ion-pair production in the gas phase (e + YF3 → YF2⁺ + F⁻ + e); B2GP-PLYP-D3(BJ)//ωB97X-D3(BJ) (remark: not checked against measurements); thermochemical onset at 0 K 9.80 eV
Mo3Al (Pm-3n), Al-site vacancy; PBEsol + dilute-defect thermodynamics (remark: the same calculation in r2SCAN missed its lab check on diffusion in compounds); apparent activation energy of defect formation at 300 °C in the perfectly stoichiometric compound 3.14 eV; E_f^eff (300 °C, 0.2 at.% excess Al) 4.15 eV; E_f^eff (300 °C, 0.2 at.% excess Mo) 2.13 eV
dissociation step *CHCH(O)CHCHC → *CCHCHCHO + *CH on the (110) facet of W; rev-vdW-DF2 (remark: this method missed its lab check); transition-state energy relative to the adsorbed reactant 0.36 eV
amorphous 1:4:1 indium-gallium-zinc oxide, O atom (neighbours Ga at 1.81 Å (which has 3 O), Ga at 1.93 Å (5 O), Zn at 2.07 Å (5 O), Ga at 2.28 Å (5 O); 3.01 Å from the defect) at an O vacancy (charge +1; the missing O was bonded to 2 Ga and 1 Zn; nearest metals Ga at 1.8 Å, Ga at 1.9 Å, Zn at 2.2 Å, Zn at 3.6 Å and Zn at 3.7 Å); HSE06 on r²SCAN geometries (remark: not checked against measurements; a learned potential made the glass; this form is never the stable one in HSE06); isotropic ¹⁷O hyperfine constant a_iso -21.3 MHz; ¹⁷O hyperfine coupling A_xx (smallest-magnitude principal value) -11.5 MHz; ¹⁷O hyperfine coupling A_yy (intermediate-magnitude principal value) -11.6 MHz; largest-magnitude principal value of the ¹⁷O hyperfine tensor -40.6 MHz
AlMeCl2 adsorbed on Ru(0001), with a quarter layer of O in hcp hollows (2×2), intact molecule, surface coverage 0.99 nm^-2; r²SCAN+rVV10; surface deformation energy 0.36 eV; adsorbate deformation energy 0.84 eV; adsorbate-slab interaction energy, excluding deformation energies -3.69 eV; E_ads,nl (nonlocal dispersion part of the adsorption energy) -0.53 eV
iPrOH adsorbed on bare NiAl(110), intact molecule, surface coverage 1.08 nm^-2; rev-vdW-DF2 (remark: the same calculation in r2SCAN+rVV10 missed its lab check); adsorption energy, defined as E(adsorbate/surface) − E(surface) − E(free adsorbate) -0.84 eV
hydrogen-free silicon oxycarbide glass with 9 atomic percent carbon (simulated as Si42C10O64), reaction Si-C + H2 → Si-H + H-C of one molecule with one Si-C bond, at one 1.98 Å bond picked for a low transition state and for a low product, with the attacked Si bonded to 3 O and 1 C, and the leaving C to 4 Si at angles of 108°, 108° and 120° to the bond; r²SCAN on r²SCAN+rVV10 geometries (remark: barely checked against measurements; the glass is a bond-switching model; other bonds change too; probably about 0.2 eV too low, to judge by coupled cluster on molecules); TS energy (relative to the isolated molecule and bare glass) 1.84 eV; reaction barrier measured from the molecule's most stable state beside the bond 1.89 eV
organosilicate glass (SiCOH) with two methyl groups to three Si (modelled as Si27C18O45H54), one NO molecule, at one cell's lowest site, centred 2.52 Å from the nearest atom of the undisturbed glass, closest contact N to O 2.68 Å, at rest; r²SCAN+rVV10 (remark: the glass is a bond-switching model; the search can miss sites where the gas takes an electron or reacts; a structure isn't fully relaxed); harmonic vibrational frequency of the guest's highest mode with the glass atoms frozen 1970 cm⁻¹; harmonic wavenumber ν̃ of the 2nd highest guest mode in a rigid glass matrix 160 cm⁻¹; 3rd highest harmonic eigenfrequency of the guest with the glass immobilised 120 cm⁻¹; 4th highest harmonic eigenfrequency of the guest with the glass immobilised 90 cm⁻¹; 5th highest harmonic eigenfrequency of the guest with the glass immobilised 70 cm⁻¹; 6th highest harmonic eigenfrequency of the guest with the glass immobilised 60 cm⁻¹
2H-WSe2 (P6_3/mmc), H–H complex (H_i–H_i), 2H polytype, at the measured lattice, charge 0, Ci but nearly C2h symmetry, local vibrational mode: the 3rd highest of 5, mainly a rattling of the whole H2 molecule; DFT-PBEsol; harmonic vibrational frequency 616 cm⁻¹
gas-phase dissociative electron attachment e⁻ + SH(NMe2) → SH + NMe2⁻; B2GP-PLYP-D3(BJ)//ωB97X-D3(BJ) (remark: not checked against measurements); thermochemical onset at 0 K 1.99 eV
elementary step cyclo[CH(SiCl3)CHCHCHCH]* → cyclo[CH(SiCl2)CHCHCHCH]* + Cl* on the Co/Si-terminated CoSi(100) surface; harmonic transition-state theory on r²SCAN+rVV10//rev-vdW-DF2 (remark: the same calculation in rev-vdW-DF2 missed its lab check on barriers; DFT didn't follow the whole path; the slab's lower magnetic state isn't used); log10 k_fwd (s⁻¹) at 200 °C 4.2; log10 k_fwd (s⁻¹) at 300 °C 5.6; log10 k_fwd (s⁻¹) at 400 °C 6.5; lg(k_rev/s⁻¹) at 300 °C, site-normalised, unit coverages -4.8; log10 of the reaction probability per gas-surface collision at 300 °C 0.0
short-circuited metal-ferroelectric-metal capacitor of P4mm PbTiO3(001) with SrO-terminated SrRuO3(001) as the metal, 17 cation planes thick, ending in TiO2, cubic perovskite SrRuO3 strained to fit the film, abrupt single-domain model, with Zr in place of all the outermost cations at its top interface, polarized toward the top interface; HSE06 band edges on the r²SCAN+rVV10 line-up (remark: this method missed its lab check; sensitive to spin; a band edge is near the Fermi level in r2SCAN+rVV10, so carriers may spill into the film); Φ_n (P pointing away from the interface) 2.25 eV; Φ_n (P pointing toward the interface) 0.73 eV; Φ_p (P pointing away from the interface) 0.62 eV; E_F − E_V at the interface that the polarisation points towards 2.14 eV
the aqueous cleavage of the Ge-Ge bond of GeH2(GeH3)-GeH3 (a cluster model of germanium) by F⁻, 3 further explicit waters, etchant at 1 mol/L, direct path with no adduct; LC-ωPBE-D3(BJ)/SMD//B3LYP-D4 (remark: this method missed its lab check); reactant-complex free energy at 25 °C, referenced to the free reactants 35.5 kJ mol⁻¹; intermediate free energy referenced to the free reactants (bond broken, entering group bonded to the centre, 25 °C) 158.0 kJ mol⁻¹; ΔG(TS2, Ge–O formation + H transfer) vs. separated reactants at 25 °C 171.6 kJ mol⁻¹; relative free energy of the product complex (PC) at 25 °C, with the sum of the isolated reactants set to zero 74.0 kJ mol⁻¹
rutile GeO2 (P42/mnm), interstitial Cr; DFT-HSE06 (remark: this charge state isn't settled); distance between Cr and its nearest neighbor O in the +3 charge state 1.85 Å; distance between Cr and its nearest neighbor O in the +2 charge state 1.85 Å
amorphous 3:1:1 indium-gallium-zinc oxide, In atom (neighbours O at 2.08, 2.08, 2.12 and 2.14 Å; H at 1.82 Å; nearest metal Zn at 3.28 Å; 1.82 Å from the defect) at an O vacancy holding one H (charge +1; as H on metal; the missing O was bonded to 3 In; nearest metals In at 2.1 Å, In at 2.1 Å, In at 2.1 Å, Ga at 3.5 Å and In at 3.8 Å); DFT-r2SCAN (remark: such values missed their lab check, which had only other elements; a learned potential made the glass); ¹¹⁵In NMR quadrupolar coupling parameter C_Q 331 MHz; electric field gradient asymmetry parameter 0.12
reaction BC* → B* + C* on Si-terminated tetragonal WSi2(112); harmonic transition-state theory on RPBE//rev-vdW-DF2 (remark: the surface itself rearranges); log10 k_fwd (s⁻¹) at 200 °C -6.1; log10 k_fwd (s⁻¹) at 300 °C -2.8; log10 k_fwd (s⁻¹) at 400 °C -0.4
Ce-doped tetragonal HfO2 (P42/nmc) with 12.5% of the cation sites substituted, cell and ions relaxed to zero stress, single Hf28Ce4O64 SQS cell; r²SCAN+rVV10 (remark: the tetragonal cell is distorted, and is tetragonal only on average); effective coordination number of cerium 7.6; average first-shell bond length of Ce 2.311 Å; effective coordination number of hafnium 6.7; average first-shell bond length of Hf 2.135 Å; effective coordination number of oxygen 3.4; average first-shell bond length of O 2.152 Å
reaction CF3CF2CHF2(g) + e⁻ → C2F5⁻(g) + CHF2(g), parent molecule: 1,1,1,2,2,3,3-heptafluoropropane; B2GP-PLYP-D3(BJ)//ωB97X-D3(BJ) (remark: not checked against measurements); thermochemical onset at 0 K 1.97 eV
the reaction acac* → CH3CCHC(CH3)O* + O* on Al/Ir-terminated IrAl(110), acac: acetylacetonate; optB88-vdW//rev-vdW-DF2 (remark: not checked against measurements); Δ_rE for separately adsorbed species -0.31 eV
gas-phase release of a singly charged hydrogen cation from CF3COOH⁺ to form CF3CO2, parent molecule: trifluoroacetic acid; ωB97M-V//ωB97X-D3(BJ) (remark: not checked against measurements); dissociation energy D_0 6.91 eV
Rh (Fm-3m), vacancy-trapped iodine, I adjacent to 12 Rh; RPBE on rescaled r²SCAN geometries (remark: not checked against measurements; the small cell strains the interstitial, raising its energy); E_b of interstitial I to the vacancy (no ZPE, E_b > 0 for attraction) 7.04 eV; vacancy trap binding energy for the iodine interstitial (attraction positive, r2SCAN ZPVE included) 7.07 eV
gas-phase reaction NbF4(OEt) → NbF4 + OEt; PBE0-D3(BJ); Nb-O bond distance to the departing ligand in the reactant complex 1.808 Å; total Wiberg-Mayer bond order to the leaving ligand 1.17; reciprocal of the compliance constant of the bond that breaks 474 N/m; sum of Bader atomic charges over the leaving ligand in the reactant -0.44 e; electronic dissociation energy to unrelaxed fragments 479 kJ mol⁻¹
FE Hf0.5Zr0.5O2(001) (Pca2_1) between Si-terminated CoSi2(001) plates with no voltage across them, cation-ordered alloy, 12 cation planes thick, fluorite-structured CoSi2 coherently strained to the film, sharp interfaces, no domain walls, polarization with respect to cubic fluorite; RPBE on r²SCAN+rVV10 geometries (remark: the same calculation in HSE06 missed its lab check; the electrode is strained by up to 5.1%); Φ_n (P pointing away from the interface) 1.37 eV; Φ_n (P pointing toward the interface) 1.35 eV; Φ_p (P pointing away from the interface) 2.76 eV; E_F − E_V at the interface that the polarisation points towards 2.78 eV
oxidative addition reaction Pt(CH3)2 + SiH2Cl2 → Pt(SiH2Cl)(CH3)2Cl in the gas phase; PBE0-D3(BJ)//ωB97X-D3(BJ) (remark: the same calculation in ωB97M-V missed its lab check on transition metals' reaction enthalpies); reaction enthalpy ΔH_r (298 K) -88.3 kJ mol⁻¹